compound  system  method  remark  XPS chemical shift of Zr 3d5/2 from the substrate component [eV]
bare monoclinic ZrO2(-111)  surface Zr atom (bonded to 6 O, and to O of the adsorbate; 1.4 Å below the adsorbate-free surface's top heavy atom; one of 3 alike) beside intact adsorbed W(CO)6, coverage 0.75 per nm²  HSE06 ΔSCF on r2SCAN+rVV10 geometries  its lab check passed, but had no case like this; less sure, as electrons probably drifted into a level that the hole pulls down; less sure for a transition metal in a compound  0.04